Simulation summary

Formula  Space group  Case  Theory  Remark  Result
monoclinic SbB₂N₃  C2/m  -  PET-OMat-S (machine-learned potential)  doubtful: it relaxed to a cell whose proportions differ from the given one's by over 8%; without LO-TO splitting  ω_max(Γ) 1259 cm^-1
Ga4C  R-3m  -  MACE-MPA-0 (machine-learned potential)  without LO-TO splitting  ω_max(Γ) 282 cm^-1
Pb2ZrHfO6  Fm-3m  on the lattice of Pb2ZrTiO6  PBE  -  calculated Eg^dir 2.479 eV
hexagonal TaZrN₂  P6̄m2  -1.5% uniaxial strain parallel to [112̄0]  PET-MAD-S 1.6 (machine-learned potential)  without LO-TO splitting  ω_max(Γ) 701 cm^-1